Simulation summary

A neutral nitrogen vacancy (VN) in AlN (Fm-3m) (supercell of 32 atoms) was studied in PBE, where its net μ_spin per cell equals 1 μB and its maximum spin magnetic moment on a single atom equals 0.032 μB.
a (11-20)-oriented GaAlO₃ surface (R3c) (film thickness 4.9 Å) was studied in HSE06@PBE, where its VBM depth below vacuum equals 8.14 eV.
Within rev-vdW-DF2, a sheet of NbSe₂ (P6₃/mmc) (4-layer-thick film) is found to have a near-Fermi-level density of states (DOS, window half-width ≈ 0.2 eV) of 0.686 states/eV per atom.
A nitrogen substitutional on oxygen (NO) (next to 1 Al and 2 Nb) in AlNbO₄ (Cmmm) (1 of 16 replaced) was studied in PBE (remark: doubtful: it includes the strain energy of another functional's geometry), where its energy of substitution equals 4.54 eV.
Within r2SCAN+rVV10, a neutral Sb-on-Pt antisite in pyrite-type PtSb2 (Pa-3) (24-atom cell, Sb-rich) (remark: doubtful: it includes the strain energy of another functional's geometry) is found to have a defect formation enthalpy ΔHf of 1.48 eV.
Within PBE, a sheet of SnGeSe₂ (Pmc2₁) (5-layer-thick film) (remark: doubtful) is found to have an E_vac − EF of 4.83 eV.
Within PBEsol, the (010) surface of CoCuSi2 (Pmc21) (11.3 Å film) is found to have a mean nearest-neighbour distance of 2.293 Å, a vertical distance between the film's topmost and bottommost nuclei of 10.07 Å and a shortest interatomic distance of 2.240 Å.
Within PBEsol, a (100)-oriented YScInN₃ surface (C2/m) (film thickness 4.9 Å) is found to have a surface energy σ of 2.69 J m-2.
Within PET-OMat-S (machine-learned potential), SiGe₇ (P-43m) is found to have a volume per atom of 23.4 A^3/atom.
A neutral selenium antisite on the antimony site (SeSb) in AsSbSe₃ (Pnma) (40-atom supercell, elemental reference states) was studied in LDA (remark: doubtful: it includes the strain energy of another functional's geometry), where its defect formation enthalpy ΔHf equals 1.34 eV.
The (001) surface of HfTiO4 (C2/m) (19.6 Å film) was studied in r2SCAN, where its mean nearest-neighbour distance equals 1.900 Å, its vertical distance between the film's topmost and bottommost nuclei equals 17.75 Å and its shortest interatomic distance equals 1.791 Å.
Ca2AsCl (P3m1) (under +1.5% of biaxial strain in the (0001) plane (on the ordered crystal's own axes)) was studied in HSE06, where its calculated largest Eg near the Fermi energy equals 2.518 eV and its calculated energy of the lowest unoccupied state relative to the highest occupied state equals 2.518 eV.
a (11-20)-oriented KO₃Br surface (R3m) (film thickness 5.9 Å) was studied in WC, where its VBM depth below vacuum equals 6.64 eV.
Within MACE-MPA-0 (machine-learned potential), ZrSnGe₂O₈ (P-1) is found to have a modulus of rigidity (Hill average) of 112.8 GPa, a Young's modulus (Voigt–Reuss–Hill average) of 287.1 GPa, a max. Γ phonon freq. (computed cell) of 709.1 cm-1, a ν_VRH of 0.273, a longitudinal acoustic velocity (polycrystalline average) of 7.493 km/s and a polycrystalline transverse sound velocity of 4.188 km/s.
Al₄SbAs₃ (P-43m) was studied in PBE+D3(BJ), where its harmonic mean of the directional hole effective masses equals 0.209 mₑ.
RhPtAl2 (P4/mmm) was studied in LDA, where its volume per atom equals 13.5 A^3/atom.
The (111) surface of PdSe2 (Pa-3) (11.0 Å film) was studied in PBE, where its surface energy σ equals 0.59 J m-2.
S substituting for F in PbF2 (R-3m) (under -3% of biaxial strain in the (111) plane, 1 in 16) was studied in LDA, where its net μ_spin per cell equals 1 μB and its maximum spin magnetic moment on a single atom equals 0.477 μB.
In2GaAlAs4 (Cm) was studied in PET-OMAD-S (machine-learned potential), where its volume per atom equals 25.5 A^3/atom.
SiGe₂N₄ (Fd-3m) was studied in WC (remark: doubtful: it includes the strain energy of another functional's geometry), where its Ge₃N₄–Si₃N₄ mixing energy (Fd-3m endmembers as reference) equals 82.78 meV per atom.
Fe₃HgC (Pm-3m) was studied in PBEsol, where its calculated energy band gap equals 0.00 eV.
Within r2SCAN, Sc substituting for Hf (site 2 of 2) in Hf4TiC5 (C2/m) (1 in 12) is found to have a length of lattice vector a of 5.619 Å, a unit-cell parameter b of 3.244 Å, a cell parameter along the c axis of 13.34 Å, an average nearest-neighbor distance at the 6-coordinate dopant site of 2.329 Å and a ΔV_atom/V_atom of -0.003 %.
La₂Ti₂O₇ (Cmc2₁) was studied in PBEsol, where its length of lattice vector a equals 3.892 Å, its unit-cell parameter b equals 25.43 Å and its cell parameter along the c axis equals 5.530 Å.
a (10-11)-oriented PtTe surface (R-3m) (film thickness 10.1 Å) was studied in PW91 (remark: doubtful: it includes the strain energy of another functional's geometry), where its surface energy σ equals 0.80 J m-2.